Calculated properties

Formula & Space group & Functional & Real relative permittivity (n² − k²) at 633 nm & Imaginary relative permittivity (2nk) at 633 nm \\
\hline
cobalt digermanide & Pnnm & DFT-r2SCAN & 13 & 19 \\
AgAu$_{7}$Al$_{2}$ & I4/mmm & DFT-r2SCAN & -21 & 7.3 \\
Y$_{3}$Te$_{4}$ & I4/mmm & r2SCAN+rVV10 & 9.3 & 5.3 \\
Y$_{2}$AlS & Cmcm & DFT-r2SCAN & -2.5 & 11 \\
CaLaRh$_{4}$In$_{2}$ & P$\bar{6}$m2 & DFT-r2SCAN & -3.9 & 20 \\
AgBi$_{4}$Te$_{7}$ & P$\bar{3}$m1 & r2SCAN+rVV10 & 25 & 48 \\
SrAg4Bi2 & R-3m & DFT-r2SCAN & 6.7 & 26 \\
ScZrZnAl & P4mm & DFT-r2SCAN & 2.8 & 27 \\